| Compound | Space group | System | Theory | Frequency of the lowest Γ-point optical mode (negative values denote imaginary frequencies) [1/cm] |
|---|---|---|---|---|
| AgSbS | #12 | at 4.5 GPa | r2SCAN meta-GGA | 37.46 |
| La2Zn2GeSn | P-6m2 | - | PET-OMat-S (machine-learned potential) | -40.52 |